Q: What does optB88-vdW//rev-vdW-DF2 give for dissociation of adsorbed CO into C* and O* on Pt(111) (remark: not checked against measurements)?
A: The reaction energy (each species adsorbed separately) is 1.81 eV.

Task: estimate the ωB97M-V//ωB97X-D3(BJ) result for an intermediate of the gas-phase ligand exchange Ga(C2H5)3 + AlCl3 → Ga(C2H5)2Cl + Al(C2H5)Cl2 (singlet, with both the old and the new bonds) (remark: not checked against measurements).
Answer: enthalpy at 298 K relative to the separated reactants -96.1 kJ/mol

Q: What does DFT-r2SCAN give for an H atom (of a hydroxyl; nearest O at 1.010 and 1.49 Å; its O has Ga at 1.82 Å (which has 4 O), In at 2.13 Å (6 O)) at interstitial H (charge +1; as a hydroxyl; nearest metals Ga at 2.3 Å, Ga at 2.3 Å, Zn at 2.4 Å, Zn at 2.5 Å and In at 2.6 Å) in amorphous mixed oxide of indium, gallium and zinc in the atomic proportions 2:2:1 (remark: such values missed their lab check, which had only other elements; a learned potential made the glass; includes a lasting rearrangement of the glass)?
A: The quadrupole coupling C_Q of ²H is 0.159 MHz and the field-gradient asymmetry η is 0.15.

Task: estimate the PBEsol on rescaled r2SCAN geometries result for a free-standing 1.14 nm thick (100) film of Rh (space group Fm-3m) (6 atomic layers, with 6.9 H atoms/nm² adsorbed in an ordered layer on the top face, 300 K, current along [011]) (remark: not checked against measurements).
Answer: ballistic conductance per width 20.7 G₀/nm, ballistic conductance per cross-sectional area 1.41 ×10¹⁵ S/m², ratio to the bulk's ballistic conductance per area 0.607, ratio to the bulk's conductivity (at the same constant relaxation time) 0.432 and ratio to the clean film's ballistic conductance (along the same crystal direction) 0.754

Q: What does r2SCAN+rVV10 give for Ca-substituted polar orthorhombic ZrO2 with Ca on 3.12% of cation sites and 1.56% of the O sites vacant to compensate it ((001) film at 0% biaxial strain, one quasi-random Zr31CaO63 cell, uniform polarization reversal through the tetragonal structure)?
A: The volume per cation site (at the transition state) is 34.10 Å³ and the calculated band gap (at the transition state) is 4.3 eV.

Q: What does rev-vdW-DF2 on r2SCAN+rVV10 geometries give for the reaction Si-O + HF → Si-F + H-O of one molecule with one Si-O bond in amorphous porous organosilicate (SiCOH) with a 2:3 molar ratio of methyl groups to silicon (Si27C18O45H54 structural model) (at one 1.63 Å bond picked for a low product, with the attacked Si bonded to 3 O and 1 C, and the leaving O to 2 Si at an angle of 138° to the bond) (remark: the same calculation in r2SCAN+rVV10 missed its lab check on reaction energies; the glass is a bond-switching model)?
A: The reaction energy (from the free gas and the empty glass, negative if favourable) is -0.63 eV.

Task: estimate the DFT-PBEsol result for the (122) twin boundary in MnP-type NiSi (remark: not checked against measurements; the work of separation may be too high; may not be converged; the cut leaves faces that lie above the crystal's plain ones).
Answer: work of separation 3.20 J/m²

Q: What does transition-state theory on rev-vdW-DF2//r2SCAN+rVV10 give for an inhibitor layer of pyridine (bound by pyridine → pyridine*) on amorphous HfO2 with 6.7×10¹⁴ OH/cm² (1.19 nm² cell, 0.8 molecules per nm²) (remark: r2SCAN+rVV10 missed its lab check on layers' densities and losses; one patch of a glass that a learned potential made; this layer may not form)?
A: The log10 of the rate constant of molecular desorption in s⁻¹ (150 °C) is 4.3, the log10 of the rate constant of molecular desorption in s⁻¹ (250 °C) is 6.8, the log10 of the rate constant of molecular desorption in s⁻¹ (350 °C) is 8.4 and the log10 of the rate constant of molecular desorption in s⁻¹ (450 °C) is 9.6.

Task: estimate the B3LYP-D4/C-PCM result for the second transition state in the aqueous cleavage of the Si-Si bond of Si(GeH3)2(OH)-SiH3 (a cluster model of SiGe) by OH⁻ (3 further explicit waters, etchant at 1 mol/L, associative path; at this point: Si-Si breaks).
Answer: Si-Si distance (bond to the leaving group) 3.052 Å and magnitude of the imaginary frequency 92 cm-1

Q: What does r2SCAN ΔSCF on HSE06 geometries give for an O atom (bonded to 2 Si at 1.61 to 1.62 Å with an angle of 148°; 3.0 Å from the defect's centre; 2.6 Å into the amorphous Si4O5N2 from the interface) at an N dangling bond (backed by two Si) with S in place of the N (charge 0; 4.8 Å into the amorphous Si4O5N2 from the interface) in a stack of Si4O5N2 on Si(001) (remark: atoms' shifts narrowly missed their lab check; one small model of the interface)?
A: The core-level O 1s binding-energy shift (relative to the same atom without the defect) is 0.06 eV.

Q: What does ωB97M-V/C-PCM//B3LYP-D4 give for HF-induced Si–C bond rupture in Si(OH)3-C(SiH3)3 (a molecular model of SiC or SiCO) in aqueous media (3 further explicit waters, etchant at 1 mol/L, associative path) (remark: this method missed its lab check)?
A: The Gibbs energy of the reactant complex relative to the separated reactants (25 °C) is 17.3 kJ/mol, the Gibbs energy of the first transition state relative to the separated reactants (Si-F forms, 25 °C) is 83.4 kJ/mol, the Gibbs energy of the first intermediate relative to the separated reactants (adduct, 25 °C) is 45.7 kJ/mol, the Gibbs energy of the second intermediate relative to the separated reactants (with the bond broken and a new group on the center, 25 °C) is 112.0 kJ/mol, the Gibbs energy of the third transition state relative to the separated reactants (3 H transfers, 25 °C) is 123.0 kJ/mol and the Gibbs energy of the product complex relative to the separated reactants (25 °C) is -69.8 kJ/mol.

Task: estimate the CCSD(T) with measured sublimation enthalpies result for the reaction Ru(C6H6)(chd)(g) → Ru(s) + 5/3 C6H6(g) + C2H4(g) (chd: 1,3-cyclohexadiene).
Answer: reaction enthalpy at 298 K -0.59 eV

Task: estimate the CCSD(T)//ωB97X-D3(BJ) result for cleavage of the Mo(CO)–C2H4 bond in gas-phase Mo(C2H4)(CO) (remark: not checked against measurements; a ground state's spin is unsure).
Answer: bond dissociation energy at 0 K 1.54 eV

Task: estimate the B2GP-PLYP-D3(BJ)//ωB97X-D3(BJ) result for gaseous Pd(allyl) (name: (allyl)palladium) (remark: not checked against measurements; lacks the spin-orbit correction).
Answer: vertical electron affinity 0.33 eV

Q: What does B2GP-PLYP-D3(BJ)//ωB97X-D3(BJ) give for gaseous TeH(SiH3) (name: hydrido(silyl)tellurium) (remark: not checked against measurements)?
A: The vertical ionization energy is 8.65 eV, the adiabatic ionization energy is 8.45 eV, the adiabatic electron affinity is 0.01 eV and the anion vertical detachment energy is 1.29 eV.

Task: estimate the r2SCAN on r2SCAN+rVV10 geometries result for a surface Al atom (bonded to 3 O, and to Cl of the adsorbate; 0.4 Å above the adsorbate-free surface's top heavy atom; one of 3 alike) beside intact adsorbed HfCl4 on clean α-Al2O3(0001) slab (coverage 0.73 per nm²) (remark: at best metastable, as a reacted form is lower).
Answer: Bader charge of Al (ground state) 2.46 e and Bader charge of Al (with the core hole, counting its charge) 2.86 e

Task: estimate the transition-state theory on r2SCAN+rVV10 result for the reaction O-H* + MoF6 → O-MoF5* + HF at a full inhibitor layer of butylphosphonic acid (bound by BuPO3H2 + OH* → PC4H10O3* + H2O; 3.4 per nm²) on amorphous SiO2 with 4.1×10¹⁴ OH/cm² (1.45 nm² cell, gas at 10 Pa) (remark: not checked against measurements; one patch of a glass that a learned potential made; the slab has a lower form; with estimated vibrations).
Answer: log10 of the prefactor of the reaction from the adsorbed state in s⁻¹ (400 °C) 13.2 and log10 of the rate constant of the reaction from the adsorbed state in s⁻¹ (400 °C) -7.3

Task: estimate the r2SCAN+rVV10//rev-vdW-DF2 result for the elementary step Al(CH3)BrCl* → Al(CH3)Cl* + Br* on the Al-terminated (110) surface of γ-TiAl (remark: the same calculation in rev-vdW-DF2 missed its lab check; the slab's lower magnetic state isn't used).
Answer: activation barrier from the adsorbed reactant 0.15 eV and energy of the transition state relative to the gas-phase reactant -1.74 eV

Q: What does ωB97M-V//ωB97X-D3(BJ) give for the gas-phase dissociation SnCl2(OtBu)⁻ → SnCl2⁻ + OtBu (remark: not checked against measurements)?
A: The dissociation energy at 0 K is 3.58 eV.

Task: estimate the PBEsol on HSE06 geometries result for Pd on Si's site next to interstitial H in diamond cubic Si (space group Fd-3m) (charge 0, spin 1/2, about C1 symmetry, nucleus: Si with 4 Si at 2.34 to 2.36 Å, 5.97 Å from the atom with the most spin).
Answer: net spin on the atom (in its Voronoi cell) 0.033 electrons

Task: estimate the DFT-PBEsol result for a pseudomorphic Ir overlayer on Rh(100) (remark: the same calculation in r2SCAN+rVV10 missed its lab check on wetting).
Answer: energy per atom to add monolayer 1 from the unstrained bulk metal (negative if it wets) 0.21 eV, energy per atom to add monolayer 2 from the unstrained bulk metal -0.01 eV, energy per atom to add monolayer 3 from the unstrained bulk metal 0.02 eV, change in surface energy from the first monolayer, against the bulk metal 0.48 J/m², binding energy per atom of the first monolayer against free atoms (positive if bound) 8.16 eV and energy per atom to bury the first monolayer under the substrate's top layer -0.29 eV

Q: What does DFT (LDA) give for a coherent rutile TiO2/GeO2 multilayer with periodic (110) stacking (3 and 1 cation planes in turn, stress-free, space group Pmmm, the ideal rutile cell's axes a ≤ b) (remark: not checked against measurements)?
A: The lattice constant a is 4.519 Å, the lattice constant b is 4.519 Å, the lattice constant c is 2.902 Å and the volume per formula unit is 29.62 Å³.

Task: estimate the HSE06 ΔSCF on r2SCAN+rVV10 geometries result for a Cl atom (in Cl2Hf; bonded to Hf) of reacted HfCl4 (split into Cl2Hf (on N and Si) and 2 × Cl (on Si)) on bare β-Si3N4(10-10) (coverage 0.76 per nm²) (remark: its lab check passed, but had no case like this; other products may be lower).
Answer: core-level Cl 2p3/2 binding energy (from the vacuum level of the adsorbate-free surface, calibrated to one measured line) 205.16 eV

Q: What does r2SCAN+rVV10 give for NH2 adsorbed on bare β-Mo2N(001) (coverage 0.69 per nm², intact) (remark: the surface is metastable, as it has a lower form)?
A: The shortest bond from adsorbate N to surface Mo is 2.20 Å and the largest change in N-H bond length on adsorption is -0.012 Å.

Q: What does DFT-r2SCAN give for an In atom (neighbours O at 2.06, 2.07, 2.21 and 2.45 Å; H at 1.90 Å; nearest metal Zn at 2.80 Å; 1.9 Å from the defect) at an O vacancy holding one H (charge 0; as H on metal; the missing O was bonded to 1 In and 2 Zn; nearest metals Zn at 1.9 Å, In at 2.4 Å, Zn at 2.9 Å, Ga at 3.1 Å and Ga at 3.4 Å) in low-density a-InGaZnO4 (ρ = 5.24 g/cm³) (remark: not checked against measurements; a learned potential made the glass; the structure isn't a minimum in HSE06; this method's Ga and In couplings were 30 to 70% too small in two measured radicals; the isotropic part lacks core polarization; this form is never the stable one in HSE06)?
A: The isotropic ¹¹⁵In hyperfine coupling is 355 MHz, the principal ¹¹⁵In hyperfine value (smallest in size) is 341 MHz, the principal ¹¹⁵In hyperfine value (middle in size) is 343 MHz and the principal ¹¹⁵In hyperfine value (largest in size) is 383 MHz.

Q: What does r2SCAN-D4//ωB97X-D3(BJ) give for the gas-phase dissociation ZnF(acac) → ZnF + acac (acac: acetylacetonato) (remark: not checked against measurements)?
A: The bond dissociation energy at 0 K is 4.00 eV.

Q: What does DD-r2SCAN give for the complex formed by a zirconium substitutional on aluminum and a nitrogen vacancy in wurtzite aluminium nitride (in its lowest form at each charge) (remark: not checked against measurements)?
A: The transition level above valence band (+1/0) is 3.75 eV, the pressure coefficient of the transition level's height above the valence band (+1/0) is 4 meV/GPa and the pressure coefficient of the transition level's depth below the conduction band (+1/0) is 40 meV/GPa.

Task: estimate the HSE06 on r2SCAN+rVV10 geometries result for TiO2:Al (rutile, 2 Al_Ti + 1 V_O in 16 f.u.) (lowest arrangement found, (001) film at -2% biaxial strain, space group Fmm2) (remark: not checked against measurements; the rutile cell can't hold a distortion that may lower it).
Answer: calculated band gap 3.6 eV

Q: What does DD-RSH-CAM + a hydrogenic model with r2SCAN's band mass give for a carbon substitutional on tellurium in rhombohedral germanium(II) telluride (remark: spin-orbit coupling matters here, and is left out; this method missed its lab check)?
A: The transition level above valence band (0/-1) is 0.00 eV, the transition level below conduction band (0/-1) is 0.55 eV, the transition level above valence band (-1/-2) is 0.00 eV and the transition level below conduction band (-1/-2) is 0.55 eV.

Q: What does ωB97M-V/C-PCM//B3LYP-D4 give for the aqueous reaction H3PO4 + H10O7Si5 (SMILES O[Si]1(O)O[SiH2]O[SiH2]O[SiH2]O[SiH2]O1) → Si(OH)2(OP(O)(OH)2)(OSiH2OSiH2OSiH2OSiH2OH) (undissociated molecules at 1 mol/L in pure water, no explicit solvent) (remark: checked against only a few measurements)?
A: The Gibbs energy of reaction at 25 °C is 19.3 kJ/mol.

Task: estimate the DFT-PBEsol result for pseudomorphic Rh on bare θ-TaN(0001), ending in Ta (remark: the same calculation in r2SCAN+rVV10 missed its lab check on wetting).
Answer: energy per atom to add monolayer 1 from the unstrained bulk metal (negative if it wets) -1.11 eV, energy per atom to add monolayer 2 from the unstrained bulk metal 0.83 eV, energy per atom to add monolayer 3 from the unstrained bulk metal 0.29 eV, change in surface energy from the first monolayer, against the bulk metal -2.39 J/m² and binding energy per atom of the first monolayer against free atoms (positive if bound) 7.79 eV

Task: estimate the PBEsol on r2SCAN+rVV10 geometries result for a shorted capacitor of wurtzite Al0.67Sc0.33N (0001) between Al(111) electrodes (8 cation planes thick, ordered alloy with zigzag chains of the rarer cation, fcc Al strained to fit the film, abrupt single-domain model, with 1/3 N removed for each outermost cation at its top interface, polarized away from the top interface) (remark: not checked against measurements; an electrode reconstructed in the reference capacitor; includes any change in the interface's reconstruction).
Answer: energy change from the stoichiometric interface (relative to N2 at 0 K, uncorrected) 3.18 eV per N removed